At the transition-state theory on rev-vdW-DF2//r²SCAN+rVV10 level, the reaction O-[C3H9Si]* + InMe3 → O-InMe2* + [C3H9Si]Me (InMe3 = trimethylindium) at a full inhibitor layer of (dimethylamino)trimethylsilane (bound by SiMe3(NMe2) + H* → SiC3H9* + C2H7N; 2.7 per nm²), less one molecule per cell, on a-Al2O3 with a surface OH coverage of 7.2 per nm² (1.11 nm² surface unit cell, gas-phase pressure of 10 Pa) (remark: not checked against measurements; one patch of a glass that a learned potential made; the slab has a lower form; with estimated vibrations) shows a log10 of the rate constant of the reaction from the adsorbed state in s⁻¹ (250 °C) of -17.5.
According to transition-state theory on ωB97M-V//r²SCAN+rVV10, the reaction acetone → C3H5O* + H* (as an enolate) on a-HfO2 with a surface OH coverage of 6.7 per nm² (1.19 nm² surface unit cell, gas-phase pressure of 10 Pa) (remark: r2SCAN+rVV10 missed its lab check on sticking probabilities; one patch of a glass that a learned potential made; with estimated vibrations) has a log10 of the rate constant of the reaction from the adsorbed state in s⁻¹ (250 °C) of 1.8.
At the transition-state theory on rev-vdW-DF2//r²SCAN+rVV10 level, the reaction [C4H9S]* + SiH(NMe2)3 → NMe2* + [C4H9S]SiH(NMe2)2 (SiH(NMe2)3 = tris(dimethylamino)silane) at a full inhibitor layer of butanethiol (bound by BuSH → C4H9S* + ½ H2; 5.7 per nm²), less one molecule per cell, on bare Ru(0001) slab (1.57 nm² surface unit cell, gas-phase pressure of 10 Pa) (remark: not checked against measurements; from a constrained structure, not a true saddle; with estimated vibrations) shows a log10 of the rate constant of the reaction from the adsorbed state in s⁻¹ (250 °C) of -35.0.
According to transition-state theory on optB88-vdW//r²SCAN+rVV10, the reaction Mo(NMe2)4 → Mo(NMe2)3* + NMe2* (Mo(NMe2)4 = tetrakis(dimethylamido)molybdenum) at a full inhibitor layer of aniline (bound by aniline → C6H6N* + ½ H2; 2.7 per nm²), less one molecule per cell, on bare W(110) slab (1.48 nm² surface unit cell, gas-phase pressure of 10 Pa) (remark: not checked against measurements; a higher saddle may lie on the way; its electronic state is in doubt; with estimated vibrations) has a log10 of the rate constant of the reaction from the adsorbed state in s⁻¹ (250 °C) of -6.4.
At the transition-state theory on rev-vdW-DF2//r²SCAN+rVV10 level, the reaction MoF6 → MoF4* + F* + F* at a full inhibitor layer of ethanol (bound by EtOH → C2H5O* + ½ H2; 5.9 per nm²), less one molecule per cell, on bare Mo(110) slab (1.54 nm² surface unit cell, gas-phase pressure of 10 Pa) (remark: not checked against measurements; the inhibitors move aside, over an unknown barrier; the reference layer relaxed to a lower form; with estimated vibrations) shows a log10 of the rate constant of the reaction from the adsorbed state in s⁻¹ (400 °C) of 7.7.
At the transition-state theory on optB88-vdW//r²SCAN+rVV10 level, the reaction Ge-H* + SiH3Cl → Ge-SiH3* + HCl on Si0.5Ge0.5(100)-2×1 surface with one hydrogen atom bonded to each end of every dimer (1.22 nm² surface unit cell, gas-phase pressure of 10 Pa) (remark: r2SCAN+rVV10 missed its lab check on sticking probabilities; one random arrangement of the alloy; with estimated vibrations) shows a log10 of the rate constant of the reaction from the adsorbed state in s⁻¹ (250 °C) of -1.9.
According to transition-state theory on optB88-vdW//r²SCAN+rVV10, the reaction Ru(EtCp)2 → Ru(EtCp)* + EtCp* (with further changes of bonds; Ru(EtCp)2 = bis(ethylcyclopentadienyl)ruthenium) on 2×1-reconstructed Ge(100) with both atoms of each dimer terminated by one H apiece (1.28 nm² surface unit cell, gas-phase pressure of 10 Pa) (remark: r2SCAN+rVV10 missed its lab check on sticking probabilities; a lower path may exist; other bonds change too; with estimated vibrations) has a log10 of the rate constant of the reaction from the adsorbed state in s⁻¹ (250 °C) of -14.6.
According to transition-state theory on rev-vdW-DF2//r²SCAN+rVV10, the reaction Ru(EtCp)* + H2 → RuH* + EtCpH on Cu2O(100) with 5.6 bridging OH per nm² (a model of copper's native oxide), carrying the product of O-H* + Ru(EtCp)(NC4H4) → O-Ru(EtCp)* + pyrrole (1.43 nm² surface unit cell, gas-phase pressure of 10 Pa) (remark: not checked against measurements; a spin crossing wasn't calculated; the precursor's own reaction is doubtful; with estimated vibrations) has a log10 of the rate constant of the reaction from the adsorbed state in s⁻¹ (250 °C) of 1.3.
According to transition-state theory on rev-vdW-DF2//r²SCAN+rVV10, the reaction [C8H17O3P]H* + HfCp(NMe2)3 → [C8H17O3P]Hf(C5H5)(NMe2)2* + HNMe2 (HfCp(NMe2)3 = (cyclopentadienyl)tris(dimethylamido)hafnium) at a full inhibitor layer of octylphosphonic acid (bound by OctPO3H2 → PC8H18O3* + ½ H2; 5.4 per nm²) on bare Cu(111) slab (1.48 nm² surface unit cell, gas-phase pressure of 10 Pa) (remark: not checked against measurements; from a constrained structure, not a true saddle; with estimated vibrations) has a log10 of the rate constant of the reaction from the adsorbed state in s⁻¹ (250 °C) of -94.6.
At the transition-state theory on ωB97M-V//r²SCAN+rVV10 level, the reaction Mo(C6H6)(C6H6·H)* + H2 → MoH(C6H6)* + C6H6·H2 on methylated amorphous SiO2 (a model of SiOCH), with 2.8 Si-CH3 and 1.4 OH per nm², carrying the product of O-H* + Mo(C6H6)2 → O-Mo(C6H6)(C6H6·H)* (1.45 nm² surface unit cell, gas-phase pressure of 10 Pa) (remark: not checked against measurements; a lower path may exist; one patch of a glass that a learned potential made; the slab may have a lower form; with estimated vibrations) shows a log10 of the rate constant of the reaction from the adsorbed state in s⁻¹ (250 °C) of -1.1.
According to transition-state theory on ωB97M-V//r²SCAN+rVV10, the reaction RuH(PhEt)* + H2 → RuH2(PhEt·H)* on Si(100)-(2×1), with one H on each dimer atom, carrying the product of Ru(PhEt)(Et-chd) → Ru(PhEt)* + Et-chd (1.18 nm² cell, gas at 10 Pa) (remark: not checked against measurements; a lower path may exist; the precursor's own reaction is doubtful; with estimated vibrations) has a log10 of the rate constant of the reaction from the adsorbed state in s⁻¹ (250 °C) of -2.7.
At the transition-state theory on rev-vdW-DF2//r²SCAN+rVV10 level, the reaction Si-H* + MoCl5 → Si-MoCl4* + HCl on 4H-SiC(0001), with one H on each top Si atom (0.98 nm² cell, gas at 10 Pa) (remark: this method missed its lab check on sticking probabilities; from a constrained structure, not a true saddle; on the hexagonally stacked one of this polytype's two terraces; with estimated vibrations) shows a log10 of the rate constant of the reaction from the adsorbed state in s⁻¹ (250 °C) of -7.6.